Computed values

Task: estimate the HSE06-D3(BJ)//r2SCAN+rVV10 result for the reaction O-H* + Ti(OMe)4 → O-Ti(OMe)3* + MeOH (first ligand exchange) on (101) surface of α-cristobalite SiO₂ with 4.9 Q³ silanols per nm² (1.63 nm² cell).
Answer: theoretical HOMO–LUMO gap of the thin slab before reaction (including surface states) 7.75 eV, energy of the slab's highest occupied state with respect to vacuum prior to reaction -9.20 eV, slab LUMO energy relative to vacuum before the reaction step -1.44 eV, theoretical band gap of the thin slab at the transition state (surface states included) 5.59 eV, theoretical thin-slab Eg including surface states after reaction and desorption of any gaseous byproduct 5.82 eV and post-reaction HOMO level of the slab relative to E_vac (any gaseous by-product removed) -7.67 eV